When one impact of a neutral 50 eV Ar atom on Si(100)-(2×1) with F-saturated dimers (1 F on each dimer Si) (0° incidence, aimed 0.1 Å from the midpoint of the widest opening between the uppermost atoms, line of flight 1.89 Å from a Si atom lying 1.2 Å beneath the top and 0.15 Å from another Si atom lying 2.5 Å beneath the top, T$_{slab}$ = 0 K, at the force maximum on the projectile) is calculated with r2SCAN molecular dynamics (remark: one trajectory, not a mean), the force felt by the impacting particle is 68.4 eV/Å, the distance r from the incident particle to the nearest Si atom is 1.38 Å and the projectile's kinetic energy is 17.65 eV.